With GGA-PBEsol, we obtain for a 2D sheet of As2Te3 an electron affinity of 4.31 eV.